Calculated properties

compound  symmetry  method  enthalpy of formation [eV per atom]
MgCdTi₂O₆  R3, no. 146  r²SCAN  -2.88